Simulation summary

- CH3O* → HCHO* + H* on Ru(0001): harmonic transition-state theory on r²SCAN+rVV10//rev-vdW-DF2 (remark: the same calculation in rev-vdW-DF2 missed its lab check on barriers) log10 of the forward rate constant in s⁻¹ (200 °C) 6.7, log10 of the forward rate constant in s⁻¹ (300 °C) 7.7, log10 of the forward rate constant in s⁻¹ (400 °C) 8.5, log10 of the backward rate constant in s⁻¹ (300 °C, per site at unit coverages) 6.7
- the reaction MoO2NCl* + H* → MoO2N* + HCl* on Mo/N-terminated β-Mo2N(001): harmonic transition-state theory on r²SCAN+rVV10//rev-vdW-DF2 (remark: the same calculation in rev-vdW-DF2 missed its lab check on barriers; the program warned about an electronic state; only an estimate, as no saddle converged) log10 of the forward rate constant in s⁻¹ (200 °C, per site at unit coverages) -6.7, log10 of the forward rate constant in s⁻¹ (300 °C, per site at unit coverages) -2.8, log10 of the forward rate constant in s⁻¹ (400 °C, per site at unit coverages) -0.1, log10 of the backward rate constant in s⁻¹ (300 °C, per site at unit coverages) 13.1
- surface reaction Ir(CH3CH(CH2)CH3)(CO)3(ads) → Ir(CO)3(ads) + CH3CH(CH2)CH3(ads) on IrAl(110) with mixed Al/Ir termination: harmonic transition-state theory on rev-vdW-DF2 (remark: this method missed its lab check on barriers; a lower path, on which other bonds change too, may exist) log10 of the forward rate constant in s⁻¹ (200 °C) -0.9, log10 of the forward rate constant in s⁻¹ (300 °C) 1.6, log10 of the forward rate constant in s⁻¹ (400 °C) 3.3, log10 of the backward rate constant in s⁻¹ (300 °C, per site at unit coverages) -0.4
- reaction Ir(C2H4)2(Cp)* → Ir(cyclo[CCHCHCHCH])(C2H4)2* + H* on Si-terminated IrSi(011) (axes b < a < c): harmonic transition-state theory on r²SCAN+rVV10//rev-vdW-DF2 (remark: the same calculation in rev-vdW-DF2 missed its lab check on barriers; an adsorbed state has a lower form, perhaps behind a barrier) log10 of the forward rate constant in s⁻¹ (200 °C) 7.9, log10 of the forward rate constant in s⁻¹ (300 °C) 8.6, log10 of the forward rate constant in s⁻¹ (400 °C) 9.2
- bond-breaking step that turns adsorbed CH3N(C)CH2CH2N(CH2)CH3 into adsorbed CH3N(C)CH2CH2N(CH)CH3 plus hydrogen adatom on Al/Co-terminated CoAl(110): harmonic transition-state theory on RPBE//rev-vdW-DF2 log10 of the forward rate constant in s⁻¹ (200 °C) 11.3, log10 of the forward rate constant in s⁻¹ (300 °C) 11.6, log10 of the forward rate constant in s⁻¹ (400 °C) 11.9, log10 of the backward rate constant in s⁻¹ (300 °C, per site at unit coverages) 7.2
- MoO2(C2H5)F* → MoO2(C2H4)F* + H* on Mo(110): harmonic transition-state theory on optB88-vdW//rev-vdW-DF2 (remark: the same calculation in rev-vdW-DF2 missed its lab check on barriers) log10 of the forward rate constant in s⁻¹ (200 °C) 7.7, log10 of the forward rate constant in s⁻¹ (300 °C) 8.6, log10 of the forward rate constant in s⁻¹ (400 °C) 9.2, log10 of the backward rate constant in s⁻¹ (300 °C, per site at unit coverages) 2.2
- the reaction Ta(NH2)Br* + H* → Ta(NH2)* + HBr* on N-terminated ε-TaN(10-11): harmonic transition-state theory on optB88-vdW//rev-vdW-DF2 (remark: the same calculation in rev-vdW-DF2 missed its lab check on barriers; probably too high; no saddle, and the path may rise further) log10 of the forward rate constant in s⁻¹ (200 °C, per site at unit coverages) -21.1, log10 of the forward rate constant in s⁻¹ (300 °C, per site at unit coverages) -14.8, log10 of the forward rate constant in s⁻¹ (400 °C, per site at unit coverages) -10.4, log10 of the backward rate constant in s⁻¹ (300 °C, per site at unit coverages) 9.9
- loss of one H atom from adsorbed CH3CH to the surface, forming CH3C* and H*, on Al-terminated Al3Ti(110): harmonic transition-state theory on optB88-vdW//rev-vdW-DF2 (remark: the same calculation in rev-vdW-DF2 missed its lab check on barriers) log10 of the forward rate constant in s⁻¹ (200 °C) 8.8, log10 of the forward rate constant in s⁻¹ (300 °C) 9.5, log10 of the forward rate constant in s⁻¹ (400 °C) 10.1, log10 of the backward rate constant in s⁻¹ (300 °C, per site at unit coverages) 10.3
- the reaction CCHCHCHC* → CHCHC* + CHC* on Al-terminated Al3Ta(110): harmonic transition-state theory on optB88-vdW//rev-vdW-DF2 (remark: the same calculation in rev-vdW-DF2 missed its lab check on barriers) log10 of the forward rate constant in s⁻¹ (200 °C) -2.4, log10 of the forward rate constant in s⁻¹ (300 °C) 0.3, log10 of the forward rate constant in s⁻¹ (400 °C) 2.2, log10 of the backward rate constant in s⁻¹ (300 °C, per site at unit coverages) 3.8
- the reaction CH3C* → CH3* + C* on Al-terminated θ-CuAl2(001): harmonic transition-state theory on rev-vdW-DF2 (remark: this method missed its lab check on barriers) log10 of the forward rate constant in s⁻¹ (200 °C) -7.1, log10 of the forward rate constant in s⁻¹ (300 °C) -3.5, log10 of the forward rate constant in s⁻¹ (400 °C) -0.9, log10 of the backward rate constant in s⁻¹ (300 °C, per site at unit coverages) 0.4
- CHC(CF3)O* + O* → CC(CF3)O* + OH* on Ir(111): harmonic transition-state theory on optB88-vdW//rev-vdW-DF2 (remark: the same calculation in rev-vdW-DF2 missed its lab check on barriers) log10 of the forward rate constant in s⁻¹ (200 °C, per site at unit coverages) -2.2, log10 of the forward rate constant in s⁻¹ (300 °C, per site at unit coverages) 0.5, log10 of the forward rate constant in s⁻¹ (400 °C, per site at unit coverages) 2.4, log10 of the backward rate constant in s⁻¹ (300 °C, per site at unit coverages) 3.8
- ZnF2* → ZnF* + F* on Rh(111): harmonic transition-state theory on r²SCAN+rVV10//rev-vdW-DF2 (remark: the same calculation in rev-vdW-DF2 missed its lab check on barriers; the slab's lower magnetic state isn't used) log10 of the forward rate constant in s⁻¹ (200 °C) 11.2, log10 of the forward rate constant in s⁻¹ (300 °C) 11.5, log10 of the forward rate constant in s⁻¹ (400 °C) 11.7, log10 of the backward rate constant in s⁻¹ (300 °C, per site at unit coverages) 10.8, log10 of the reaction probability per collision from the gas (300 °C) 0.0
- reaction HMe-amd* → Me-amd* + H* on Al/Ni-terminated NiAl(110), HMe-amd: N,N'-dimethylacetamidine, Me-amd: N,N'-dimethylacetamidinate: harmonic transition-state theory on RPBE//rev-vdW-DF2 (remark: the reactant is unbound in this method, so this means little) log10 of the forward rate constant in s⁻¹ (200 °C) 13.0, log10 of the forward rate constant in s⁻¹ (300 °C) 13.1, log10 of the forward rate constant in s⁻¹ (400 °C) 13.1
- surface reaction SiH2CH3_ads → CH3_ads + SiH2_ads on NbSi2(10-12), Si termination: harmonic transition-state theory on optB88-vdW//rev-vdW-DF2 (remark: the same calculation in rev-vdW-DF2 missed its lab check on barriers) log10 of the forward rate constant in s⁻¹ (200 °C) 0.8, log10 of the forward rate constant in s⁻¹ (300 °C) 2.9, log10 of the forward rate constant in s⁻¹ (400 °C) 4.4, log10 of the backward rate constant in s⁻¹ (300 °C, per site at unit coverages) 2.3
- CH2OH* ⟶ CHOH* + H* at the Si-terminated (011) facet of PtSi (lattice constants b < a < c): harmonic transition-state theory on r²SCAN+rVV10//rev-vdW-DF2 (remark: the same calculation in rev-vdW-DF2 missed its lab check on barriers; the barrier may be too low, as DFT didn't follow the whole path) log10 of the forward rate constant in s⁻¹ (200 °C) -0.4, log10 of the forward rate constant in s⁻¹ (300 °C) 1.9, log10 of the forward rate constant in s⁻¹ (400 °C) 3.5, log10 of the backward rate constant in s⁻¹ (300 °C, per site at unit coverages) 4.0
- reaction Rh(acac)(CO)2* + H* → Rh(CO)2* + Hacac* on Si-terminated MnP-type RhSi(011) (axes b < a < c), Hacac: acetylacetone (enol), acac: acetylacetonate: harmonic transition-state theory on r²SCAN+rVV10//rev-vdW-DF2 (remark: the same calculation in rev-vdW-DF2 missed its lab check on barriers; only an estimate, as no saddle converged) log10 of the forward rate constant in s⁻¹ (200 °C, per site at unit coverages) 5.8, log10 of the forward rate constant in s⁻¹ (300 °C, per site at unit coverages) 7.1, log10 of the forward rate constant in s⁻¹ (400 °C, per site at unit coverages) 8.1, log10 of the backward rate constant in s⁻¹ (300 °C, per site at unit coverages) 4.8
- elementary step *TiF2 → *TiF + *F on the Si/Ti-terminated (131) facet of TiSi2 (C54 structure, a < b < c): harmonic transition-state theory on optB88-vdW//rev-vdW-DF2 (remark: the same calculation in rev-vdW-DF2 missed its lab check on barriers; the saddle has no imaginary mode on a rigid slab; the surface itself rearranges) log10 of the forward rate constant in s⁻¹ (200 °C) 0.9, log10 of the forward rate constant in s⁻¹ (300 °C) 3.0, log10 of the forward rate constant in s⁻¹ (400 °C) 4.4, log10 of the backward rate constant in s⁻¹ (300 °C, per site at unit coverages) 10.6
- the reaction cyclo[CH(SiH)CHCHCHCH]* → (Cp)* + SiH* on Si-terminated TiSi(210) (axes b < c < a): harmonic transition-state theory on rev-vdW-DF2 (remark: this method missed its lab check on barriers) log10 of the forward rate constant in s⁻¹ (200 °C) 7.2, log10 of the forward rate constant in s⁻¹ (300 °C) 8.3, log10 of the forward rate constant in s⁻¹ (400 °C) 9.1, log10 of the backward rate constant in s⁻¹ (300 °C, per site at unit coverages) 5.4
- Cp–SiCl2 bond cleavage in adsorbed cyclo[CH(SiCl2)CHCHCHCH] on Si-terminated tetragonal MoSi2(112) (both fragments adsorbed): harmonic transition-state theory on rev-vdW-DF2 (remark: this method missed its lab check on barriers; the surface itself rearranges) log10 of the forward rate constant in s⁻¹ (200 °C) 1.0, log10 of the forward rate constant in s⁻¹ (300 °C) 3.2, log10 of the forward rate constant in s⁻¹ (400 °C) 4.9, log10 of the backward rate constant in s⁻¹ (300 °C, per site at unit coverages) 7.6
- elementary step Al(C2H5)3* + RhCl(CO)2* → Al(C2H5)3Cl* + Rh(CO)2* on Al/Rh-terminated RhAl(110): harmonic transition-state theory on r²SCAN+rVV10//rev-vdW-DF2 (remark: the same calculation in rev-vdW-DF2 missed its lab check on barriers; a lower path, on which other bonds change too, may exist) log10 of the forward rate constant in s⁻¹ (200 °C, per site at unit coverages) 9.1, log10 of the forward rate constant in s⁻¹ (300 °C, per site at unit coverages) 9.8, log10 of the forward rate constant in s⁻¹ (400 °C, per site at unit coverages) 10.3, log10 of the backward rate constant in s⁻¹ (300 °C, per site at unit coverages) 8.4
- reaction Ni(CO)* → Ni* + CO* on Ni-terminated δ-Ni2Si(100) (axes b < a < c): harmonic transition-state theory on optB88-vdW//rev-vdW-DF2 (remark: the same calculation in rev-vdW-DF2 missed its lab check on barriers) log10 of the forward rate constant in s⁻¹ (200 °C) 7.0, log10 of the forward rate constant in s⁻¹ (300 °C) 8.0, log10 of the forward rate constant in s⁻¹ (400 °C) 8.7, log10 of the backward rate constant in s⁻¹ (300 °C, per site at unit coverages) 8.3
- CH3C(CH2)NC(CH2)N* → CH3CCH2* + CH2C(N)N* on Ni/Si-terminated NiSi(111): harmonic transition-state theory on r²SCAN+rVV10//rev-vdW-DF2 (remark: the same calculation in rev-vdW-DF2 missed its lab check on barriers) log10 of the forward rate constant in s⁻¹ (200 °C) 1.0, log10 of the forward rate constant in s⁻¹ (300 °C) 3.2, log10 of the forward rate constant in s⁻¹ (400 °C) 4.8, log10 of the backward rate constant in s⁻¹ (300 °C, per site at unit coverages) -5.6
- bond-breaking step that turns adsorbed Hf(NH)Br into adsorbed Hf(NH) plus bromine adatom on Hf/N-terminated HfN(100): harmonic transition-state theory on optB88-vdW//rev-vdW-DF2 (remark: the same calculation in rev-vdW-DF2 missed its lab check on barriers; the program warned about an electronic state) log10 of the forward rate constant in s⁻¹ (200 °C) 4.0, log10 of the forward rate constant in s⁻¹ (300 °C) 5.5, log10 of the forward rate constant in s⁻¹ (400 °C) 6.6, log10 of the backward rate constant in s⁻¹ (300 °C, per site at unit coverages) 11.6
- detachment of the C(CHCH3)CHCHCHCH ring from Ni(cyclo[C(CHCH3)CHCHCHCH])* on Ni(111), with both the ring and Ni remaining adsorbed: harmonic transition-state theory on rev-vdW-DF2 (remark: this method missed its lab check on barriers) log10 of the forward rate constant in s⁻¹ (200 °C) 8.7, log10 of the forward rate constant in s⁻¹ (300 °C) 9.3, log10 of the forward rate constant in s⁻¹ (400 °C) 9.8, log10 of the backward rate constant in s⁻¹ (300 °C, per site at unit coverages) 9.9